[HSE] Tl6TaVS8 [P-43m]: calculated SOC-corrected band gap = 2.60 eV
[r²SCAN] VMnCoPt [Pmmm]: calculated SOC-corrected band gap = 0.00 eV